DFT results

With r²SCAN, we obtain for RuPtO4 [P21/c] a DOS within ~0.4 eV of E_F of 0.446 states/eV per atom.

Calculations on Mg-site Mn (site 3 of 3) in Mg5Ag6Al [No. 12] (1 in 10) with GGA-PBEsol yield a DOS within ~0.4 eV of E_F of 0.321 states/eV per atom, a spin polarization near the Fermi level of -17.29 %, a net spin magnetization integrated over the cell of 4.247 μB and a maximum local spin moment of 4.033 μB.

Calculations on Ca2MgCu4Si3 [P-4m2] with GGA-PBEsol yield a DOS within ~0.4 eV of E_F of 0.390 states/eV per atom.

Calculations on Pb substituting for Al (site 2 of 3) in In3Al3P5Sb [P3m1] (1 in 12) with GGA-PBEsol yield a DOS within ~0.4 eV of E_F of 0.102 states/eV per atom.

With MS2, we obtain for W3Ag [Pm-3m] a DOS within ~0.4 eV of E_F of 0.586 states/eV per atom.

With GGA-PBEsol, we obtain for Ti-site Ta (site 3 of 3) in Ti5B6 [No. 65] (1 in 20) (remark: doubtful: the average over energy may be far from the value at the Fermi level itself, and can even change the other way) a DOS within ~0.4 eV of E_F of 0.452 states/eV per atom.

With GGA-PBEsol, we obtain for C-site Se in V2GaC [No. 194] (1 in 8) a DOS within ~0.4 eV of E_F of 0.649 states/eV per atom.

With HSE, we obtain for Nb-site Ti (11-fold site) in pentaniobium trisilicide [No. 69] (1 in 20) a DOS within ~0.4 eV of E_F of 0.300 states/eV per atom.